compound & space group & case & theory & result \\
\hline
Mg2 Ni9 Sc1 & R$\bar{3}$m & (0001) in-plane biaxial strain of +1% & PET-OMat-S (machine-learned potential) & atomic volume 13.0 Å³ per atom \\
S1 Se1 Sn6 Te4 & P$\bar{3}$m1 & - & hybrid DFT (HSE06) & theoretical band gap 0.00 eV \\
Al1 As3 In5 N3 & P3m1 & - & DFT (r2SCAN) & a-axis length 3.858 angstrom; c lattice constant 19.12 angstrom; calculated density 5.845 g cm⁻³; mean nearest-neighbour distance 2.249 angstrom; shortest N–X distance (X in the first shell) 1.881 angstrom; longest N bond length in the first coordination shell 2.300 angstrom \\
C$_{20}$H$_{17}$ClN$_{2}$O$_{4}$ & P1 & 3 GPa & DD-PBE0 & theoretical band gap 5.00 eV \\
Cd3 Ge1 O8 Sn4 & Pm & 3 GPa & DFT-LDA & theoretical band gap 0.16 eV \\
BaAu2 & P6/mmm & - & MACE-MPA-0 (machine-learned potential) & VRH shear modulus G 15.77 GPa; aggregate Young's modulus Y (VRH) 42.12 GPa; elastic constant C$_{11}$ 78.21 GPa; elastic constant C$_{12}$ 53.93 GPa; elastic constant C$_{13}$ 24.74 GPa; elastic constant C$_{33}$ 47.76 GPa \\
F4 Mn1 Tl2 & I4/mmm & with the lattice vectors of Cs$_{2}$MnF$_{4}$ & LDA+U & highest spin moment of any atom 4.659 μB \\
Ti2 Zn1 Zr2 & Cmmm & with the lattice vectors of Zr$_{2}$Ti$_{2}$Ag & DFT (r2SCAN) & average DOS within approximately ±0.2 eV of the Fermi level 1.161 states/eV per atom; VRH shear modulus G 36.20 GPa; aggregate Young's modulus Y (VRH) 95.92 GPa; Voigt-Reuss-Hill Poisson ratio ν$_{VRH}$ 0.325; speed of sound (longitudinal, polycrystalline) 4.892 km s⁻¹; isotropic aggregate V$_{S}$ 2.492 km s⁻¹ \\